First-principles data

With r²SCAN, we obtain for trigonal ordered Cs1.5Li2.5Ge in P-3m1 a density of 2.66 g/cm³, an energy above competing phases of 135 meV/atom, a cohesive energy of 1.91 eV/atom and a states at Fermi level of 0.76 per eV per atom.
With r²SCAN+rVV10, we obtain for orthorhombic Tl2HgSe4 in Cmc21 an energy above competing phases of 47 meV/atom.
Calculations on tetragonal NaMn2AsTe in P4mm with r²SCAN yield a net magnetic moment of 0.00 μB per atom.
With r²SCAN, we obtain for orthorhombic Li7Cr3O10 in Fddd a density of 3.66 g/cm³ and a cohesive energy of 4.70 eV/atom.
Calculations on Li2AgLuCl6 in C2 with r²SCAN yield a density of 3.72 g/cm³, an energy above competing phases of 16 meV/atom and a cohesive energy of 3.78 eV/atom.
With r²SCAN+rVV10, we obtain for monoclinic CsBa2I5 in P21/c a net magnetic moment of 0.00 μB per atom.
Calculations on cubic LuScPdPt in F-43m with PBE yield a net magnetic moment of 0.00 μB per atom.
Calculations on cubic CeScCo4 in F-43m with PBE yield a formation energy of -0.25 eV per atom.
Calculations on orthorhombic CsYBeSe3 in Cmcm with HSE06 yield a calculated least direct gap of 3.06 eV, a density of 4.40 g/cm³ and an energy above competing phases of 6 meV/atom.
Calculations on Sr2FeIrO6 in C2/m with PBE+U yield a net magnetic moment of 0.20 μB per atom.
Calculations on tetragonal BaLu2ZnO5 in P4/mbm with r²SCAN yield a volume of 13.1 Å³ per atom.
Calculations on Y2Te3 in Pnma with r²SCAN+rVV10 yield a volume of 30.2 Å³ per atom.